Calculated properties

Compound & Symmetry & System & Theory & Remark & Result \\
\hline
TiZr2Ba3O9 & P-3m1 & - & GGA-PBE & - & static permittivity 158 \\
VMo3S7Se & P3m1 & point defect Cr_{Mo} (site 3 of 3), doped with 11.1% chromium & rev-vdW-DF2 & - & density of states within about 0.4 eV of the Fermi level 0.189 states/eV per atom; spin polarisation near the Fermi level -14.16 %; net spin moment of the cell 2.078 μB; largest spin moment on one atom 0.646 μB \\
trisodium vanadate (Na3VO4) & I-42m & (100) surface plane, film thickness 10.0 Å & GGA-PBEsol & - & mean distance to the nearest neighbour 1.910 Å; distance between the film's outermost nuclei 8.997 Å; shortest distance between two atoms 1.700 Å \\
CuLi2S2 & P-4m2 & neutral point defect Cu_{Li} (site 1 of 2), -1.5% biaxial epitaxial strain on (001) (ordered-phase indexing), 30-atom simulation cell, elemental phases as reference & SevenNet-l3i5 (machine-learned potential) & - & defect formation energy 1.4 eV \\
InSbSe2Te & - & atomically thin sheet & PBE+D3 & doubtful & electron affinity 5.0 eV \\
PtNa2H4 & I4/mmm & - & GGA-PBE & - & calculated band gap 2.1 eV \\
ordered Ba0.5Sr0.5Zr0.5Ti0.5O3 & Pmm2 & - & GGA-PBEsol & - & energy of formation -3.3 eV/atom \\
AlInNSb & R3m & point defect C_{N}, site fraction 1/7 & DFT-LDA & doubtful & density of states within about 0.4 eV of the Fermi level 0.229 states/eV per atom \\
titanium monosilicide (TiSi) & Cmmm & - & GGA-PBE & - & volume 15 Å³/atom \\
CdHgTe2 & P3m1 & (11-20) surface, 9.2 Å film & r²SCAN & - & ionization energy 5.5 eV \\
NiAl & R-3m & - & GGA-PBE & - & lattice constant a 2.731 Å; lattice constant c 11.71 Å \\
rocksalt strontium sulphide & - & (110) surface plane, film thickness 12.7 Å & revPBE+D3(BJ) & - & surface energy 1.1 J/m2 \\